Calculated properties

According to LAK on r²SCAN geometries, a Ga atom (bonded to 4 O at 1.81 to 1.95 Å) in amorphous InGaZnO4 with a low mass density of 5.24 g cm⁻³ (quenched sample no. 6, free of defects) (remark: such values missed their lab check; a learned potential made the glass) has a quadrupole interaction constant C_Q of the ⁷¹Ga nucleus of 23.6 MHz.